Computed values

We ran LDA on V_Hf⁰ (next to 3 Ge and 10 Hf) in Hf3Ge in P1 (32-atom supercell, Hf-rich conditions) (remark: doubtful: it includes the strain energy of another functional's geometry) and found that its defect formation enthalpy ΔHf is 3.4 eV.